First-principles data

compound; space group; system; functional; remark; result
wurtzite GaN; P63mc; As on N's site next to Ca on Ga's site, in its lowest form at each charge; HSE06 hybrid DFT; not checked against measurements; "relaxation volume in charge state 0 26.8 Å³; strain derivative of the formation energy in charge state 0 under tensile biaxial strain in the (001) plane -690 meV/%; formation energy change per unit tensile strain under [100] uniaxial stress, defect charge 0 -235 meV/%"
θ-alumina; -; interstitial Zn atom (Zn_i), in the lowest form on its migration path; r2SCAN meta-GGA; not checked against measurements; "ΔV_rel (q = +2, EF = EV) 14.1 Å³; relaxation volume for q = +2, EF at the CBM 28.5 Å³"
monoclinic HfO2; P21/c; Al on Hf's site next to S on O's site, in its lowest form at each charge; r2SCAN meta-GGA; not checked against measurements; "ΔV_rel (q = -1, EF = EV) 12.0 Å³; relaxation volume for q = -1, EF at the CBM 11.1 Å³; change in formation energy per unit tensile biaxial strain in the (001) plane for charge state -1 with the Fermi level at the valence band maximum -55 meV/%; strain sensitivity of the charged-state formation energy at the VBM, q = -1, uniaxial tensile stress along [100], signed per unit tensile strain -82 meV/%"
hafnium silicate; I41/amd; N-Al pair (N_O–Al_Si), in its lowest form at each charge; HSE06 hybrid DFT; not checked against measurements; "ΔV_rel (q = +3, EF = EV) 8.2 Å³; relaxation volume for q = +3, EF at the CBM 20.0 Å³"
CuAu-I ordered InGaAs2; P-4m2; Ag on Ga's site, an ordered alloy, in its lowest form at each charge; DD-r2SCAN; not checked against measurements; "ΔV_rel (q = -2, EF = EV) 7.6 Å³; relaxation volume for q = -2, EF at the CBM -24.3 Å³; change in formation energy per unit tensile biaxial strain in the (001) plane for charge state -2 with the Fermi level at the valence band maximum 17 meV/%; uniaxial-stress strain coefficient of the formation energy along [100], indexed in the tetragonal cell, tensile strain positive, q = -2, Fermi energy at the valence-band edge 9 meV/%"
3C-SiC; F-43m; As on Si's site next to a vacancy of Si, in the lowest form on its migration path; r2SCAN meta-GGA; "a rival form or path lies close; not checked against measurements"; relaxation volume in charge state 0 -5.6 Å³
rhodium silicide; Pnma; S interstitial migration, on the way S takes a site of Si and pushes that atom out, at the highest saddle for diffusion in three dimensions, S next to 5 Rh and 3 Si; r2SCAN meta-GGA; rough, from a coarse k-mesh; relaxation volume 18.5 Å³
aluminum arsenide; -; Ni incorporated on the Al sublattice (Ni_Al), in its lowest form at each charge; DD-r2SCAN; not checked against measurements; "relaxation volume in charge state 0 -5.1 Å³; strain derivative of the formation energy in charge state 0 under tensile biaxial strain in the (001) plane 26 meV/%; formation energy change per unit tensile strain under [110] uniaxial stress, defect charge 0 13 meV/%"